{"compound": "bilayer of a-HfO₂ on top of a-SiO₂", "system": "Hf atom (bonded to 4 O at 1.95 to 2.09 Å and 2 F at 2.11 to 2.24 Å; bonded to the added F; 0.6 Å into the amorphous HfO2 from the interface) at an O vacancy with added 2 F (charge 0; 0.8 Å into the amorphous HfO2 from the interface) in a stack", "method": "HSE06 ΔSCF", "remark": "atoms' shifts narrowly missed their lab check; one small model of the interface; includes a wider rearrangement of the stack; the frozen core made Hf's shifts 21% too large in test molecules", "Hf 4f core-level shift relative to the same atom in the defect-free structure [eV]": 0.65}
{"compound": "bilayer of a-HfO₂ on top of a-InGaZn₄O₇", "system": "Hf atom (bonded to 5 O at 2.02 to 2.31 Å and 1 Ga at 3.13 Å; 2.0 Å from the defect's centre; 0.3 Å into the amorphous HfO2 from the interface) at an O vacancy (charge 0; 0.6 Å into the amorphous InGaZn4O7 from the interface) in a stack", "method": "r2SCAN ΔSCF on HSE06 geometries", "remark": "atoms' shifts narrowly missed their lab check; one small model of the interface; the frozen core made Hf's shifts 21% too large in test molecules", "core-level shift (CLS) of Hf 4f from its mean binding energy inside the pristine (defect-free) amorphous HfO₂ [eV]": -0.04}